Simulation summary

Sc7Sn3 [Immm] by DFT-r2SCAN -> V/N 23 Å³ per atom